DFT results

[vdW-DF] NiFeMn (Cm) (remark: doubtful: it includes the strain energy of another functional's geometry): formation energy = 0.07 eV/atom
[DFT-PBE] MoMn₂ (P6₃/mmc): formation energy = -0.08 eV/atom
[BLYP] TiMo2N3 (P-3m1) (remark: doubtful: it includes the strain energy of another functional's geometry): formation energy = -0.91 eV/atom
[PBE+U] Ni₁₃NdEu₂B₂ (P6/mmm): formation energy = -0.24 eV/atom
[DFT-PBE] WFeB8 (C2/m): formation energy = -0.11 eV/atom
[PET-OMat-S (machine-learned potential)] TaC (P6̄2m): formation energy = -0.20 eV/atom; vs measured: TaC (Fm-3m): formation enthalpy = -34.3 kcal/mol (298 K)
[DFT-PBEsol] ScCd2NbO6 (P4/mmm): formation energy = -2.06 eV/atom
[MACE-MPA-0 (machine-learned potential)] In₂AgNi (P2/m): formation energy = -0.06 eV/atom
[revTPSS] RuTiSr₂O₆ (P4/mmm) (remark: doubtful: it includes the strain energy of another functional's geometry): formation energy = -2.49 eV/atom
[DFT-PBE] SnGeSi12 (R3m) (remark: doubtful: it includes the strain energy of another functional's geometry): formation energy = 0.06 eV/atom
[DFT (LDA)] TiSnPb₂O₆ (R3m) (remark: doubtful: it includes the strain energy of another functional's geometry): formation energy = -2.12 eV/atom
[DFT-PBEsol] CSn₂ (Imma): formation energy = 0.61 eV/atom
[DFT-PBEsol] TiBiO₃ (R3m): formation energy = -2.11 eV/atom
[MACE-MPA-0+D3(BJ) (machine-learned potential)] GaIn₃Sb₄ (P4̄3m): formation energy = -0.06 eV/atom
[PET-OMat-S (machine-learned potential)] SiGe (Pm): formation energy = 0.03 eV/atom
[PET-OMAD-S (machine-learned potential)] GeSi₃C₃Sn (Cm): formation energy = 0.23 eV/atom
[MACE-MPA-0 (machine-learned potential)] NbTaAl₂O₈ (Immm): formation energy = -2.96 eV/atom
[DFT (LDA)] SnGeSb₄Se₈ (R3̄m) (remark: doubtful: it includes the strain energy of another functional's geometry): formation energy = -0.24 eV/atom
[MACE-MPA-0 (machine-learned potential)] FeMn₄CuS₈ (F4̄3m): formation energy = -0.53 eV/atom
[DFT-PBEsol] VHfP₂ (Imm2): formation energy = -0.99 eV/atom
[TPSS] WTa₃C₄ (C2/c) (remark: doubtful: it includes the strain energy of another functional's geometry): formation energy = -0.46 eV/atom
[DFT (LDA)] MoSnZr₂Te₈ (P2/m) (remark: not the ground state; doubtful: it includes the strain energy of another functional's geometry): formation energy = -0.43 eV/atom
[DFT (LDA)] SnZnN₂ (F4̄3m) (remark: doubtful: it includes the strain energy of another functional's geometry): formation energy = -0.09 eV/atom
[DFT (r2SCAN)] Zr₃Si₂ (P4/mbm): formation energy = -0.93 eV/atom; vs measured: formation enthalpy = -385 kJ/mol (298 K)